crystal	symmetry	system	method	result
Ca₃In₂P₄	Pnnm, orthorhombic	p-type conduction	r2SCAN with spin–orbit coupling	900 K Seebeck coefficient when doped to 1e+18 carriers per cubic centimeter 586 μV K⁻¹; 900 K Seebeck coefficient when doped to 1e+19 carriers per cubic centimeter 397 μV K⁻¹; 900 K Seebeck coefficient when doped to 1e+20 carriers per cubic centimeter 223 μV K⁻¹; 900 K Seebeck coefficient when doped to 1e+21 carriers per cubic centimeter 100 μV K⁻¹
arsenopyrite-type RhP2	P21/c	holes	HSE06 with spin–orbit coupling	900 K Seebeck coefficient when doped to 1e+18 carriers per cubic centimeter 430 μV K⁻¹; 900 K Seebeck coefficient when doped to 1e+19 carriers per cubic centimeter 466 μV K⁻¹; 900 K Seebeck coefficient when doped to 1e+20 carriers per cubic centimeter 286 μV K⁻¹; 900 K Seebeck coefficient when doped to 1e+21 carriers per cubic centimeter 115 μV K⁻¹
ordered Ga₀.₈₇₅Al₀.₁₂₅As	F4̄3m, cubic	CB electrons	r2SCAN with spin–orbit coupling	900 K Seebeck coefficient when doped to 1e+18 carriers per cubic centimeter -378 μV K⁻¹; 900 K Seebeck coefficient when doped to 1e+19 carriers per cubic centimeter -233 μV K⁻¹; 900 K Seebeck coefficient when doped to 1e+20 carriers per cubic centimeter -167 μV K⁻¹
BaLaAgTeS₂	Cmcm, orthorhombic	CB electrons	HSE06 with spin–orbit coupling	900 K Seebeck coefficient when doped to 1e+18 carriers per cubic centimeter -624 μV K⁻¹; 900 K Seebeck coefficient when doped to 1e+19 carriers per cubic centimeter -426 μV K⁻¹; 900 K Seebeck coefficient when doped to 1e+20 carriers per cubic centimeter -232 μV K⁻¹; 900 K Seebeck coefficient when doped to 1e+21 carriers per cubic centimeter -74 μV K⁻¹